Computed values

Ag at the Σ3 (111)[1-10] symmetric tilt grain boundary in bcc Mo, one solute atom per 0.69 nm²
functional: RPBE
remark: only its sign in r2SCAN was checked against measurements
Rice-Wang embrittlement energy per solute atom, signed negative for embrittlers and positive for cohesion enhancers, solute at its lowest-energy site on either fracture surface: -1.16 eV

Mo at the [1-210](10-13) STGB in hcp Ru (tilt axis [1-210], boundary plane (10-13)), one solute atom per 0.67 nm²
functional: RPBE
remark: only its sign in r2SCAN was checked against measurements
Rice-Wang change in work of separation per solute atom, solute left in its as-cleaved position (negative if embrittling): 0.28 eV

Ag at the Σ5 (310)[001] symmetric tilt grain boundary in fcc Cu, one solute atom per 0.81 nm²
functional: DFT-r2SCAN
remark: only its sign was checked against measurements
Rice-Wang embrittlement energy per solute atom, signed negative for embrittlers and positive for cohesion enhancers, solute at its lowest-energy site on either fracture surface: -0.06 eV
change in work of separation per area, solute in the most favourable surface site on either side of the fracture: -0.01 J m-2

Si-for-Al substitution at the Σ3 (112)[1-10] STGB of L1_2 Al₃Sc, one solute atom per 1.64 nm²
functional: DFT-PBEsol
remark: not checked against measurements; the cut leaves faces that lie above the crystal's plain ones
Rice-Wang change in work of separation per solute atom, solute left in its as-cleaved position (negative if embrittling): -0.10 eV

O at the Cu/TaN coincidence phase boundary, (111) plane of Cu against the N-terminated (0001) plane of WC-type TaN, one solute atom per 0.66 nm², matched at 4:3 surface cells, rotated by 30°, TaN strained by -0.6% and -0.6%
functional: DFT-PBEsol
remark: the same calculation in r2SCAN missed its lab check; an idealized interface, with no sites tried inside the TaN; the fracture surfaces are metastable
solute-induced change in the work of separation per solute atom in the Rice-Wang model, solute on the TaN side after fracture (negative = embrittling): -3.41 eV

Co segregated at the Σ5 (210)[001] symmetric tilt grain boundary in fcc Ir, one solute atom per 0.83 nm²
functional: RPBE
remark: only its sign in r2SCAN was checked against measurements; the fracture surfaces are metastable
Rice-Wang embrittlement energy per solute atom, signed negative for embrittlers and positive for cohesion enhancers, solute at its lowest-energy site on either fracture surface: -0.40 eV

Ru at the Ir(111)/α-quartz SiO₂(0001) coincidence interface with O-terminated SiO₂, one solute atom per 0.83 nm², matched at 13:4 surface cells, rotated by 13.9°, SiO2 strained by -0.4% and -0.4%
functional: DFT-r2SCAN
remark: this method missed its lab check; an idealized interface, with no sites tried inside the SiO2; the partner has distorted; the fracture surfaces are metastable; the bare oxygen-rich face may have a lower form
Rice-Wang change in work of separation per solute atom, solute on the Ir fracture surface (negative if embrittling): 0.28 eV
Δ(2γ_int), solute on the Ir fracture surface: 0.05 J m-2

Sb on a Si site at the Σ5 (310)[001] symmetric tilt grain boundary of CaF2-type CoSi₂, one solute atom per 0.89 nm²
functional: RPBE
remark: not checked against measurements; the host has moments that may be an artifact; the fracture surfaces are metastable
Rice-Wang change in work of separation per solute atom, solute left in its as-cleaved position (negative if embrittling): -0.04 eV

silicon at the coincidence-lattice interface of rhodium (111) with the aluminum-terminated (0001) face of α-phase Al₂O₃, one solute atom per 0.75 nm², matched at 3:1 surface cells, rotated by 30°, Al2O3 strained by -2.2% and -2.2%
functional: DFT-PBEsol
remark: the same calculation in r2SCAN missed its lab check; an idealized interface, with no sites tried inside the Al2O3; the cell's two interfaces act on each other across the thin layer
Rice-Wang change in work of separation per solute atom, solute on the Rh fracture surface (negative if embrittling): -0.17 eV

Mg_Si substitutional defect at the (112) symmetric [1-10]-tilt grain boundary in C11b MoSi₂, one solute atom per 0.82 nm²
functional: DFT-r2SCAN
remark: not checked against measurements
Rice-Wang embrittlement energy per solute atom, signed negative for embrittlers and positive for cohesion enhancers, solute at its lowest-energy site on either fracture surface: -0.27 eV
change in work of separation per area, solute in the most favourable surface site on either side of the fracture: -0.05 J m-2
surface segregation energy from a substitutional site in bulk MoSi₂, solute at its most stable site on either fracture surface (negative if bound): -0.77 eV

Al-site Ta at the symmetric tilt grain boundary with (101) boundary plane and [010] tilt axis in θ-CuAl₂, one solute atom per 0.92 nm²
functional: DFT-PBEsol
remark: not checked against measurements; a lower structure of the clean boundary exists
Rice-Wang embrittlement energy per solute atom, signed negative for embrittlers and positive for cohesion enhancers, solute at its lowest-energy site on either fracture surface: 0.23 eV